First-principles data

Compound; Space group; System; Method; Remark; Result
TiSe5; Cmcm; (010) surface; r2SCAN+rVV10; -; specific surface energy 0.15 J m-2
PbHg2F6; Immm; (100)-oriented surface; r²SCAN; -; specific surface energy 0.33 J m-2
VBN2; R3m; -; r²SCAN; -; magnetic moment 0.00 μB/atom
MnGaB; Pmmm; -; r²SCAN; -; volume per atom 11.8 Å³ per atom
Cu2(O2)(SeO4); P2/c; -; r2SCAN+rVV10; -; volume per atom 12.1 Å³ per atom
Ga2TiO4Se; Ibam; -; r2SCAN+U+rVV10; the magnetic order is undecided; magnetic moment 0.06 μB/atom
Co2TiIn; Fm-3m; -; PBEsol; -; bulk modulus K 181 GPa
Co19NiAl15; I4; -; r²SCAN; -; "G 105 GPa; Young modulus 263 GPa"
Mn5Rh4Pt; R-3m; (10-17)-oriented surface; r²SCAN; -; specific surface energy 2.13 J m-2
Ni4Co4RhS8; F-43m; -; r²SCAN; -; "G 60 GPa; Young modulus 147 GPa"
MoMnP; Pnma; -; r²SCAN; -; "largest atomic magnetic moment 2.31 Bohr magnetons; magnetisation μ_0M 0.00 T; magnitude of the spin polarisation P at the Fermi energy 0.00 %; FM stabilisation energy against the most favourable competing order -78 meV per magnetic atom"
CoSnSi2; P-3m1; -; r²SCAN; -; volume per atom 16.1 Å³ per atom